First-principles data

optB88-vdW//rev-vdW-DF2 predicts that the bond-breaking step that turns adsorbed CH$_{2}$N(CH)CH$_{2}$CH$_{2}$N into adsorbed CHN(CH)CH$_{2}$CH$_{2}$N plus hydrogen adatom on Co/Si-terminated CoSi$_{2}$(110) (remark: the same calculation in rev-vdW-DF2 missed its lab check) has a barrier height from the adsorbed reactant to the transition state of 0.62 eV.